Simulation summary

diffusion of the pair of substitutional Cu and a vacancy on N sites along the Σ3 (112)[1-10] symmetric tilt grain boundary in rock-salt TiN / RPBE (remark: not checked against measurements) / migration barrier (along [1-10]) 2.42 eV
aqueous complexation reaction [Fe(H$_{2}$O)$_{6}$]3+ + C$_{3}$H$_{4}$N$_{2}$ = [Fe(C$_{3}$H$_{4}$N$_{2}$)(H$_{2}$O)$_{5}$]3+ + H$_{2}$O, ligand, in any protonation state: pyrazole / r²SCAN-D4/SMD//B3LYP-D4 with 12 explicit outer waters (remark: the same calculation in ωB97M-V/SMD missed its lab check; the method's mean absolute error on like measurements is 1.9 log units) / log10 of the binding constant at 25 °C 1.6
wurtzite GaN alloyed with Y at 16.7% of the cation sites, (0001) epitaxial film, biaxial strain of +2%, alloy modelled by one Ga$_{40}$Y$_{8}$N$_{48}$ SQS, spatially uniform P reversal passing through hexagonal BN-like layers / r²SCAN+rVV10 (remark: this method missed its lab check; real films switch at far lower fields) / intrinsic coercive field from the path's steepest slope (forward) 30.9 MV/cm / intrinsic coercive field from the path's steepest slope (backward) 31.0 MV/cm
amorphous HfO$_{2}$ surface bearing 6.7 OH groups per nm², reaction O-H* + HfCl4 → O-HfCl3* + HCl at a full inhibitor layer of butylphosphonic acid (bound by BuPO3H2 + OH* → PC4H10O3* + H2O; 3.3 per nm²), less one molecule per cell,, at a gas pressure of 10 Pa, in a 1.19 nm² simulation cell / transition-state theory on ωB97M-V//r²SCAN+rVV10 (remark: not checked against measurements; an unconfirmed saddle; one patch of a glass that a learned potential made; with estimated vibrations) / Arrhenius activation energy of the reaction from the adsorbed state (250 °C) 0.19 eV / log10 of the rate constant of the reaction from the adsorbed state in s⁻¹ (250 °C) 11.3 / log10 of the reaction probability per collision (250 °C) 0.0
the aqueous cleavage of the Si-O bond of SiF2-O in the ring SiF2O(SiH2O)2 (a cluster model of strained SiO2) by H3PO4, 3 further explicit waters, etchant at 1 mol/L, associative path / LC-ωPBE-D3(BJ)/SMD//B3LYP-D4 (remark: this method missed its lab check) / Gibbs energy of the reactant complex relative to the separated reactants (25 °C) 25.8 kJ/mol / Gibbs energy of the first intermediate relative to the separated reactants (adduct, 25 °C) 33.6 kJ/mol / Gibbs energy of the second transition state relative to the separated reactants (H transfer, 25 °C) 40.5 kJ/mol / Gibbs energy of the second intermediate relative to the separated reactants (adduct, 25 °C) 42.3 kJ/mol / Gibbs energy of the third transition state relative to the separated reactants (Si-O breaks, 25 °C) 46.5 kJ/mol / Gibbs energy of the product complex relative to the separated reactants (25 °C) 10.7 kJ/mol
amorphous Cu$_{50}$Zr$_{50}$ with one Zr atom replaced by Ag, unweighted average over sites / RPBE on r²SCAN geometries (remark: the same calculation in r2SCAN missed its lab check; a learned potential made the glass; only 1 site gave a value; sites were chosen for an easy hop of the host's atom) / activation energy of the vacancy hop relative to Zr's own (barrier difference less binding) 0.30 eV
Cl:Si(001)-2×1, band of the Si-Cl stretch of Cl bonded to Si (one mode per cell) at the reacting site before the step H(g) + Cl* → HCl(g) (at a surface Si atom), in-plane cell area of 2.4 nm² / GGA-PBEsol / harmonic wavenumber 540 cm-1
the gas-phase reaction Rh(iPr-amd)(cod) + NH3 → Rh(NH2)(cod) + HiPr-amd, cod: 1,5-cyclooctadiene, iPr-amd: N,N'-diisopropylacetamidinato / PBE0-D3(BJ) (remark: not checked against measurements) / reaction enthalpy at 298 K 133.3 kJ/mol / reaction entropy at 298 K and 1 bar 63 J/(mol K)
CH3C(C)N adsorbed on the Mo (321) facet / rev-vdW-DF2 / net Bader charge on the adsorbate -1.61 e / work function change on adsorption (one adsorbate per 1.11 nm²) -0.05 eV / highest harmonic wavenumber of the adsorbate 3034 cm-1
CH$_{3}$OH* dissociation to CH$_{2}$OH* + H* on CO/Rh(111) with 6.0 CO species/nm², in-plane cell area 1.01 nm² / harmonic transition-state theory on rev-vdW-DF2 (remark: this method missed its lab check on clean surfaces' barriers; any barrier to entering the layer is left out) / log10 of the reaction probability per collision from the gas (300 °C, if the layer doesn't block it) -0.5
gas-phase reaction SnCl3(NMe2) → SnCl2(NMe2) + Cl / a collision-limit estimate on ωB97M-V//PBE0-D3(BJ) (remark: not checked against measurements) / log10 of an upper bound on the high-pressure rate constant in s⁻¹ (200 °C) -18.4 / log10 of an upper bound on the high-pressure rate constant in s⁻¹ (300 °C) -12.1 / log10 of an upper bound on the high-pressure rate constant in s⁻¹ (400 °C) -7.7
amorphous InGaZnO4 (cooled at 3 K/ps), O atom (bonded to 1 In and 2 Ga; 2.94 Å from the defect) at an O vacancy (charge 0; the missing O was bonded to 1 In, 1 Ga and 2 Zn; nearest metals Ga at 1.7 Å, Zn at 1.7 Å, In at 2.6 Å, Zn at 2.8 Å and Ga at 3.7 Å) / r²SCAN (remark: not checked against measurements; a learned potential made the glass; with the core hole its sign may differ) / initial-state O 1s binding-energy shift (relative to its element's mean in the defect-free film) 0.55 eV / initial-state O 1s binding-energy shift (relative to the same atom without the defect) -0.03 eV
CoSi$_{2}$ (Fm$\bar{3}$m), vanadium on the Si site / RPBE (remark: not checked against measurements) / formation energy relative to that of V's most stable site (extreme Co-rich limit, where a native defect costs no energy) 0.57 eV / formation energy relative to that of V's most stable site (extreme Si-rich limit, where a native defect costs no energy) 1.02 eV / formation energy relative to that of V's most stable site (chemical potentials midway between their two extremes) 0.79 eV
GaEt3 adsorbed on bare Pt(111), molecularly adsorbed at 0.94 per nm² / r²SCAN+rVV10 (remark: at best metastable, as a reacted form is lower in r2SCAN+rVV10) / net Bader charge on the adsorbate 0.08 e / work function change on adsorption -0.59 eV
wurtzite GaN (P63mc), interstitial F next to interstitial H, charge +1, spin 1/2, about C1 symmetry, nucleus: Ga with 4 N at 1.90 to 1.94 Å, 1.9 Å from the atom with the most spin / PBEsol on HSE06 geometries (remark: a lower, rearranged state exists) / quadrupole coupling eQVzz/h of ⁶⁹Ga 26.3 MHz / net spin on the atom (in its Voronoi cell) 0.000 electrons
gas-phase reaction GaMe(NMe2)2 → Ga(NMe2)2 + Me / PBE0-D3(BJ) / Ga-C distance to the leaving ligand in the reactant 1.949 Å / total Wiberg-Mayer bond order to the leaving ligand 0.90 / relaxed force constant of the bond that breaks 240 N/m / Bader charge on the leaving ligand in the reactant -0.40 e / electronic dissociation energy to unrelaxed fragments 368 kJ/mol
sinoite (Si$_{2}$N$_{2}$O), C on the N site (C$_{\mathrm{N}}$), charge 0, spin 1/2, about C1 symmetry, nucleus: O with 2 Si at 1.62 to 1.63 Å, 2.82 Å from the atom with the most spin / HSE06 / net p spin on the atom (in its PAW sphere) 0.015 electrons
reaction TiF4* + SiI3* → TiF3* + SiFI3* on Si-terminated C49-TiSi2(021) (axes a < c < b) / r²SCAN+rVV10//rev-vdW-DF2 (remark: this method puts whole depositions too far uphill; the surface itself rearranges; an adsorbate has partly split) / reaction energy (each species adsorbed separately) -0.35 eV
an isolated pair of neutral Ar and In atoms, lowest electronic state found, positive if the In end is positive / scalar-relativistic r²SCAN / dipole moment (3.25 Å apart) -0.62 D
clean W(110) surface, tetrakis(ethylmethylamido)hafnium adsorbed on a full inhibitor layer of butanethiol (bound by BuSH → C4H9* + S* + ½ H2; 2.7 per nm²), less one molecule per cell,, A = 1.48 nm² per cell / optB88-vdW//r²SCAN+rVV10 (remark: not checked against measurements) / molecular adsorption energy (negative if bound) -1.41 eV
hydrogen interstitial defect in a-Ga-Zn-O, Ga/Zn = 1/5, avg. over sites / DD-PBE0 (remark: a learned potential made the glass; not checked against measurements; some of its traps are shallow in r2SCAN, and may ionise in a larger cell) / energy as a hydroxyl beside two trapped electrons less that as a hydride (charge -1) 0.00 eV
silicon (space group Fd-3m) substitutionally doped with tin to 9.2×10²⁰ atoms/cm³ (1.85 atomic percent), periodically repeated neutral dopants, lattice constants fixed at the undoped r2SCAN values, no SOC / HSE06 on r²SCAN geometries (remark: not checked against measurements) / band velocity relative to the undoped band's (corrected for the array's band folding, conduction band, at the level that one electron per dopant would reach) 1 / spectral weight kept by the unfolded band (conduction band, at the level that one electron per dopant would reach) 99 % / share of the band on Sn (conduction band, at the level that one electron per dopant would reach) 2.3 % / share of the band on the replaced atom before doping (conduction band, at the level that one electron per dopant would reach) 1.9 %
HfSiO4 (I41/amd), Y on Hf's site, charge -1 / r²SCAN / Bader charge of O (mean over 4 atoms 2.2 Å from the defect's centre) -1.51 e / Bader charge of O (mean over 4 atoms 2.4 Å from the defect's centre) -1.50 e / Bader charge of Si (mean over 2 atoms 3.0 Å from the defect's centre) 3.19 e / Bader charge of Hf (mean over 4 atoms 3.6 Å from the defect's centre) 2.73 e / Bader charge of Si (one atom 3.7 Å from the defect's centre) 3.19 e
the reaction SiH2CH3* → CH3* + SiH2* on Si-terminated MnP-type RhSi(011) (axes b < a < c) / rev-vdW-DF2 / C-Si distance in the transition state (breaking bond) 2.27 Å / magnitude of the transition state's imaginary frequency (rigid slab) 218 cm-1 / net Bader charge on the adsorbate in the transition state 0.07 e / zero-point correction to the forward barrier -0.05 eV